Calculated properties

crystal	space group	method	result
CuMn2O5	Cc, monoclinic	r2SCAN+U	Mn–O nearest-neighbor distance 1.81 Å; Cu–O nearest-neighbor distance 1.89 Å
Sc3ZnN	Cmmm, orthorhombic	r²SCAN	compression modulus 101 GPa